gas-phase ion-pair formation e⁻ + AlMe2(nBu) → AlMe(nBu)⁺ + CH3⁻ + e⁻
functional: PBE0-D3(BJ)//ωB97X-D3(BJ)
remark: not checked against measurements
reaction threshold energy from thermochemistry at 0 K: 9.12 eV

gas-phase reaction GaMe2(nBu) → GaHMe2 + C4H8, C4H8: 1-butene
functional: transition-state theory on CCSD(T)//PBE0-D3(BJ)
remark: not checked against measurements
log10 of the high-pressure-limit unimolecular rate constant k∞ in s⁻¹ at 200 °C: -2.4
log10 of the high-pressure-limit unimolecular rate constant k∞ in s⁻¹ at 300 °C: 0.3
log10 of the high-pressure-limit unimolecular rate constant k∞ in s⁻¹ at 400 °C: 2.3